Simulation summary

amorphous InGaZnO4 with a low mass density of 5.53 g cm⁻³, O atom (neighbours Ga at 1.88 Å (which has 4 O), Zn at 1.89 Å (3 O), Zn at 2.07 Å (5 O); 2.48 Å from the defect) with the most spin in its sphere at interstitial H (charge 0; as H on metal; nearest metals Zn at 1.7 Å, Zn at 1.8 Å, Ga at 3.1 Å, Zn at 3.4 Å and Ga at 3.6 Å) by r²SCAN (remark: a learned potential made the glass; the structure isn't a minimum in HSE06; this form is never the stable one in HSE06) → N_s↑ − N_s↓ in the atom's PAW sphere 0.005 electrons, p component of the local spin magnetization in the PAW sphere 0.235 electrons
GaN (space group P63mc), wurtzite structure, in shear on (11-20) along [0001], other stresses relaxed by GGA-PBEsol (remark: past the first instability in r2SCAN) → τ_true(γ = 35%) 26.1 GPa, τ_true(γ = 38.5%) 25.1 GPa
gas-phase dissociative electron attachment e⁻ + Ti(CH2SiMe3)Cl3 → Ti(CH2SiMe3)Cl2⁻ + Cl by ωB97M-V//ωB97X-D3(BJ) (remark: not checked against measurements) → thermochemical threshold E_th(0 K) 2.28 eV
amorphous In-Ga-Zn-O (In:Ga:Zn = 3:1:2), Zn atom (neighbours O at 1.93, 2.00 and 2.04 Å; H at 1.67 Å; nearest metal Zn at 2.66 Å; 1.67 Å from the defect) at an O vacancy holding one H (charge +1; as H on metal; the missing O was bonded to 2 In and 2 Zn; nearest metals Zn at 1.9 Å, In at 2.1 Å, In at 2.9 Å, Zn at 3.1 Å and Ga at 3.1 Å) by HSE06 ΔSCF on r2SCAN geometries (remark: not checked against measurements; a learned potential made the glass; without the cell's charged background, about 0.2 eV higher per unit of positive charge) → Zn 2p core-level binding energy shift relative to the Zn average in the defect-free film 0.19 eV
a 2-atom Ru cluster on bare IrO2(110), lowest form found, unreacted with the surface by RPBE (remark: the same calculation in r2SCAN+rVV10 missed its lab check; the thin slab distorts) → energy per metal atom referenced to the bulk phase of the metal 1.67 eV, average binding energy per atom of the supported cluster, free-atom reference (positive = bound) 4.31 eV
amorphous In-Ga-Zn oxide (In:Ga:Zn = 1:3:6), Ga atom (bonded to 4 O; 3.43 Å from the defect) at interstitial H (charge +1; as a hydroxyl; nearest metals Zn at 2.5 Å, Zn at 2.7 Å, In at 2.7 Å, Zn at 2.7 Å and Ga at 2.8 Å) by r²SCAN (remark: not checked against measurements; a learned potential made the glass; includes a lasting rearrangement of the glass; without the cell's charged background, about 0.2 eV higher per unit of positive charge; with the core hole its sign may differ) → initial-state ΔBE(Ga 1s) vs. the Ga mean in the defect-free film -0.10 eV, initial-state contribution to the Ga 1s binding energy shift, referenced to the same atom with no defect present -0.05 eV
reaction Ru(acac)2(CO)2(g) + 19/2 O2(g) → Ru(s) + 6 CO2(g) + 6 CO(g) + 7 H2O(g), acac: acetylacetonate by ωB97M-V with measured sublimation enthalpies (remark: this method missed its lab check) → Δ_rH(298 K) -36.73 eV
gas-phase reaction Al(CH3CH(CH3)O)(CH3)2 + SiH(NH2)3 → AlH(CH3CH(CH3)O)(CH3) + Si(CH3)(NH2)3, second reactant: a molecular model of a hydride on nitride; surface modeled: silicon nitride by ωB97X-D3(BJ) → length of the newly formed Al–H bond in the first product 1.59 Å, Mayer's bond order for the new aluminum-hydrogen bond in the first-listed product 0.96, q_Hirshfeld(Al) in product 1 0.58 e, r_Si–C (new bond in product 2) 1.87 Å, Mayer's bond order for the new silicon-carbon bond in the second-listed product 1.12, Hirshfeld charge of the silicon atom in the second product 0.45 e
hydrogen interstitial (H_i) in a-In-Ga-Zn-O with In:Ga:Zn = 4:2:3, defect charge -1, H bridging two Zn at 1.59 and 1.75 Å, H to nearest O 2.41 Å by r²SCAN (remark: a learned potential made the glass; this method's wavenumbers just missed their lab check) → harmonic ν_max of H 1678 cm⁻¹, net Bader charge of H -0.39 e
2H-tungsten disulphide (space group P63/mmc, no. 194), vacancy–carbon complex (VS–CS), 2H phase, at the experimental lattice parameters, q = 0 by r²SCAN (remark: such values missed their lab check, which had only other elements) → W 4f binding-energy shift from the defect-free crystal in the initial-state approximation (average of 3 atoms 1.9 Å from the defect center) -0.11 eV, S 2p binding-energy shift from the defect-free crystal in the initial-state approximation (average of 6 atoms 3.3 Å from the defect center) 0.00 eV, S 2p binding-energy shift from the defect-free crystal in the initial-state approximation (average of 6 atoms 3.7 Å from the defect center) 0.08 eV
the reaction SiCl2N(C(CH3)(NCH3))(CH3)* → SiClN(C(CH3)(NCH3))(CH3)* + Cl* on Si-terminated CoSi2(111) by harmonic transition-state theory on rev-vdW-DF2 (remark: this method missed its lab check on barriers) → log10 k_fwd (s⁻¹) at 200 °C 6.4, log10 k_fwd (s⁻¹) at 300 °C 7.6, log10 k_fwd (s⁻¹) at 400 °C 8.4, log10 k_b (s⁻¹ per site, unit coverages) at 300 °C 8.9
non-crystalline Rh2Si, melted and then quenched by GGA-PBEsol (remark: a learned potential made the glass) → shortest Si–Si nearest-neighbor distance 2.53 Å, minimum Si–Rh nearest-neighbour separation 2.23 Å, shortest Rh–Rh nearest-neighbor distance 2.50 Å